Computed values

At the PBEsol level, a periodically ordered alloy containing 1 Al_Ge per 16 Ge lattice sites in Ge (germanium) (Fd3̄m) (modeled as electrically neutral Ge₁₅Al in a F4̄3m cell) shows an average lattice parameter a referred to the host unit cell of 5.686 Å.

At the RPBE level, a periodically ordered alloy containing 1 Nb_W per 16 W lattice sites in W (tungsten) (Im3̄m) (uncharged W₁₅Nb ordered cell, symmetry Pm-3m) shows an average lattice parameter a referred to the host unit cell of 3.202 Å.